| Formula | Method | Remark | Separation work [J m⁻²] |
|---|---|---|---|
| the (31-41) twin boundary in hcp Hf | RPBE | not checked against measurements | 2.78 |
| Σ59 (553)[1-10] symmetric tilt grain boundary in rock-salt TiN | r²SCAN | not checked against measurements | 3.44 |
| the Σ5 (110)/(7-10)[001] asymmetric tilt grain boundary in bcc Fe | RPBE | not checked against measurements | 2.83 |
| the (50-51) twin boundary in WC-type TaN | GGA-PBEsol | not checked against measurements; a lower structure may exist | 4.02 |